DFT results

Hg2Mg2Se3Te [No. 115], +1.6% biaxial strain in the (100) plane, other dimensions held | HSE06 | calculated energy band gap 0.86 eV
Ag2AlPd2 [No. 139], +3% shear strain between [100] and [001] | r2SCAN | calculated energy band gap 0.00 eV
LiNaRb2S2 [No. 115] | vdW-DF-cx | calculated energy band gap 2.72 eV
Cd5S2Se3 [No. 160], -0.5% biaxial strain in the (0001) plane | HSE06 | calculated energy band gap 1.53 eV